Calculated properties

At the r2SCAN+SOC level, monoclinic Pd5Au [C2/m, no. 12] shows a D(E) averaged from about 0.2 eV below to about 0.2 eV above E_F of 1.675 states/eV per atom.